Calculated properties

We ran HSE06@PBE on LaLiMo2O8 (#82) (at 8 GPa) and found that its theoretical smallest direct gap is 5.231 eV.